HSE06+rVV10 on r2SCAN+rVV10 geometries gives single Cr atom on freestanding graphene containing a C monovacancy at 4% biaxial tension (remark: not checked against measurements; leaving the opening costs more) a barrier to pass through the sheet from where it lands of 1.68 eV.
r2SCAN+rVV10//rev-vdW-DF2 gives N2O adsorbed on W(110) (remark: the same calculation in rev-vdW-DF2 missed its lab check; some starts fell apart, so it may be short-lived) an adsorption energy (negative if bound) of -0.77 eV and a formation energy (against NH3(g), H2O(g) and H2(g)) of 4.11 eV.
harmonic transition-state theory on RPBE//rev-vdW-DF2 predicts that the reaction Ru(tmm)(CO)3* + O* → Ru(CO)3* + CH2C(CH2)CH2O* on Ru(0001) precovered with 5.0 O per nm² (1.59 nm² cell, tmm: trimethylenemethane) (remark: the barrier may be too low, as DFT didn't follow the whole path; DFT didn't follow the whole path; the saddle is mainly another motion than the bond's breaking; may be too fast, as any rise to the separated fragments isn't counted) has a log10 of the forward rate constant in s⁻¹ (200 °C, per site at unit coverages) of -5.5, a log10 of the forward rate constant in s⁻¹ (300 °C, per site at unit coverages) of -2.4 and a log10 of the forward rate constant in s⁻¹ (400 °C, per site at unit coverages) of -0.2.
r²SCAN gives V_O near the a-SiO2/a-InGaZnO4 interface (at a depth of 0.7 Å in amorphous InGaZnO4 from interface 2) (remark: one site in one model; one charge is only metastable; a lower structure may be missing; the same calculation in HSE06 missed its lab check) a transition level above valence band of amorphous InGaZnO4 (+2/+1) of 3.74 eV.
scalar-relativistic r2SCAN predicts that an isolated pair of neutral Cl and Pd atoms (lowest electronic state found, spin-unrestricted) has a net number of unpaired spins (2 Å apart) of 1.
RPBE predicts that the (221)[1-10] Σ9 symmetric tilt grain boundary in fcc copper (remark: the same calculation in r2SCAN missed its lab check) has a grain boundary energy of 0.714 J/m².
r²SCAN predicts that substitutional Cl on Mo sites at the (114)[1-10] symmetric tilt grain boundary of C11b-MoSi2 (1 solute atom per 0.81 nm²) (remark: not checked against measurements; the host has moments that may be an artifact; the fracture surfaces are metastable) has a Rice-Wang change in the work of separation per solute atom (negative if embrittling) (solute at its most stable site on either fracture surface) of -6.06 eV, a change in the work of separation per area (solute at its most stable site on either fracture surface) of -1.19 J/m² and a free-surface segregation energy from a substitutional site in bulk MoSi2 (negative if bound) (solute at its most stable site on either fracture surface) of -8.40 eV.
r²SCAN predicts that Ru on Zr's site in monoclinic ZrO2 in P21/c (net spin 2 μB at charge +2 and 3 μB at charge +1) (remark: the spin is unsure; a lower electronic state was found; such energies were too low in their lab check) has a vertical emission energy if radiative (electron capture at charge +2) of 2.69 eV.
r2SCAN+rVV10 gives vacancy-compensated Mg-doped Hf0.5Zr0.5O2 (monoclinic, P21/c) with 3.12% Mg on cation sites and 1.56% vacancies on O sites (epitaxially strained to the (111) plane of the polar phase at -2% biaxial strain, in its own lowest-energy orientation, single Zr16Hf15MgO63 SQS) (remark: not checked against measurements; the monoclinic phase is strongly distorted) an energy relative to the polar Pca21 film of 11.4 meV per formula unit.
ωB97M-V/SMD//B3LYP-D4 predicts that the cleavage of the Ge–O bond by HCl in water for the GeH2(SiH3)-OH cluster model of SiGe (3 more waters included explicitly, 1 mol dm⁻³ etchant with its components already associated, proceeds associatively) (remark: this method missed its lab check; no saddle was found, so a constrained structure stands in for it; in ωB97M-V/SMD it lies below a neighboring minimum, so is no barrier from that side) has a Gibbs energy of the second transition state relative to the separated reactants (Ge-O breaks, 25 °C) of -9.5 kJ/mol.
rev-vdW-DF2//r2SCAN+rVV10 predicts that the etch step (*O)2SiF2 + H(g) → (*O)SiF2• + *OH (H• breaking the Si-O back bond, from the O side; once the site has reacted with 1 HF) on amorphous SiO2 with 4.1 OH per nm² (at a site with one Si that starts bonded to F at 1.57, F at 1.58, O at 1.60 and O at 1.61 Å, whose 1.61 Å bond breaks, 1.45 nm² cell) (remark: not checked against measurements; one patch of a glass that a learned potential made; one site of one small amorphous model; the surface is metastable, as it has a lower form) has an adsorption energy before reaction (negative if bound) of -0.04 eV and a reaction energy (from the separated reactants to the product) of 0.11 eV.
CCSD(T)//ωB97X-D3(BJ) predicts that the process ZnO(g) + e⁻ → Zn⁺(g) + O(g) + 2e⁻ (remark: not checked against measurements; the neutral has a lower form) has a thermochemical threshold energy at 0 K of 10.44 eV.
r2SCAN+rVV10 gives the reaction Ru(EtCp)2 → C14H17Ru* + H* (by C-H scission; Ru(EtCp)2 = bis(ethylcyclopentadienyl)ruthenium) on pristine Mo(110) (1.12 nm² surface unit cell) (remark: not checked against measurements) a reaction energy (from the separated reactants to the adsorbed products, with the surface annealed) of -4.32 eV.
DD-r2SCAN gives the Cd_C defect in C (carbon) in Fd-3m (lowest-energy configuration for each charge state) a relaxation volume (charge -1, Fermi level at the valence band top) of 15.5 Å³, a relaxation volume (charge -1, Fermi level at the conduction band bottom) of 14.7 Å³, a slope of the formation energy with tensile biaxial strain in the (001) plane (charge -1, Fermi level at the valence band top) of -813 meV/%, a slope of the formation energy with tensile strain under uniaxial stress along [110] (charge -1, Fermi level at the valence band top, minimum over orientations) of -446 meV/% and a slope of the formation energy with tensile strain under uniaxial stress along [110] (charge -1, Fermi level at the valence band top, maximum over orientations) of -359 meV/%.
r²SCAN gives an H atom (neighbours Ga at 1.61 Å (which has 4 O), Zn at 1.78 Å (3 O); nearest O at 2.26 and 2.57 Å) at an O vacancy holding one H (charge -1; as H on metal; the missing O was bonded to 1 Ga and 2 Zn; nearest metals In at 1.6 Å, In at 1.8 Å, Zn at 1.9 Å, Zn at 3.5 Å and In at 3.6 Å) in a-InGaZnO (In:Ga:Zn = 5:1:3) (remark: such values missed their lab check, which had only other elements; a learned potential made the glass; it may ionize in a larger cell; metals trap two of the electrons, and in HSE06 such forms are almost never as stable as charge +1) a quadrupole coupling C_Q of ²H of 0.081 MHz and a field-gradient asymmetry η of 0.25.
RPBE//r2SCAN+rVV10 predicts that the etch step (*N)2(*NH)Si(OH) + HF(g) + H2O(g) → (*N)2SiF(OH)···*NH2 + H2O(g) (HF adding across the Si-N back bond (to *NH), with H2O as the proton's relay) on NH2/NH-terminated β-Si3N4(0001) (6.0 NH2/nm², 6.0 NH/nm²) (1.50 nm² supercell) (remark: not checked against measurements; a better way to the gas may need less) has a desorption energy of the gaseous product of 0.31 eV.